Crystal	Case	Functional	net QTAIM charge on the adsorbate [e]	Adsorption-induced work function shift Δφ for a surface area of 1.02 nm² per adsorbate [eV]	Wavenumber of the stiffest harmonic adsorbate mode [1/cm]
tailed-C7 adsorbed on Ru(0001)	tailed-C7: a ring of six bare carbon atoms with a seventh on it	rev-vdW-DF2	-1.74	0.04	1253